Computed values

## Rb<sub>2</sub>FeO<sub>4</sub> in Pnma, No. 62
r²SCAN+U shifted to the HSE06 gap results
refractive index at long wavelengths: 1.87
electronic permittivity: 3.49
refractive index at 589 nm: 1.94
birefringence at long wavelengths: 0.022
birefringence at 589 nm: 0.025
Abbe number: 15

## Zr<sub>3</sub>Rh<sub>4</sub>Cu in Pmmm, No. 47
r²SCAN results
bulk modulus: 185 GPa

## NaTlReF6 in P-31c
r²SCAN results
energy above hull: 28 meV/atom
cohesive energy: 4.23 eV/atom
density: 5.28 g/cm³
formation energy with spin-orbit coupling: -2.420 eV/atom

## Cs<sub>2</sub>RbMgF<sub>5</sub> in Immm, No. 71
r²SCAN results
distance to the next valence band: 0.00 eV

## NaLa(SO<sub>4</sub>)<sub>2</sub> in P-1, No. 2
r²SCAN results
elastic constant (C45): 3.2 GPa
elastic constant (C46): 5.6 GPa
elastic constant (C56): -3.3 GPa

## SrLaPd<sub>5</sub>Ge<sub>2</sub> in P4/mmm, No. 123
r²SCAN results
field gradient Vzz (Sr): 0.66 ×10²¹ V/m²
field gradient's asymmetry (Sr): 0.00
quadrupole coupling size (Sr): 4.90 MHz
highest NQR line (Sr): 0.816 MHz
field gradient Vzz (La): -6.51 ×10²¹ V/m²
field gradient's asymmetry (La): 0.00

## Hf<sub>4</sub>TiZn in P4/mmm, No. 123
r²SCAN results
mean Bader charge (Hf): 0.24 e
mean Bader charge (Ti): 0.18 e
mean Bader charge (Zn): -1.14 e

## C<sub>13</sub>H<sub>12</sub>O<sub>2</sub>S<sub>2</sub> in P2<sub>1</sub>, No. 4
r²SCAN+SOC results
valence spin splitting: 3 meV
conduction spin splitting: 1 meV

## Ba<sub>2</sub>TaOS<sub>3</sub> in Immm, No. 71
r²SCAN results
calculated band gap with spin-orbit coupling: 0.00 eV

## Chevrel phase YbMo<sub>6</sub>Se<sub>8</sub>
r²SCAN results
electrons per atom (filled shells, Yb 5d): 1.6
electrons per atom (filled shells, Yb 4f): 13.6
band centre from the Fermi level (filled shells, Yb 4f): -0.63 eV
electrons per atom (filled shells, Mo 4d): 5.2
band centre from the Fermi level (filled shells, Mo 4d): -2.46 eV
electrons per atom (filled shells, Se 4p): 4.4

## Hg<sub>2</sub>ZrS<sub>2</sub> in P-3m1, No. 164
r²SCAN+rVV10 results
energy above hull: 40 meV/atom
cohesive energy: 3.76 eV/atom
density: 7.36 g/cm³
formation energy with spin-orbit coupling: -1.012 eV/atom

## C<sub>30</sub>H<sub>40</sub>N<sub>2</sub>O<sub>2</sub>S<sub>4</sub> in P-1, No. 2
r²SCAN+rVV10 shifted to the HSE06 gap results
refractive index at long wavelengths: 2.08
electronic permittivity: 4.34
birefringence at long wavelengths: 0.998
birefringence at 589 nm: 2.052
onset of direct absorption at 1 per μm: 1.58 eV
calculated onset above band gap: 0.01 eV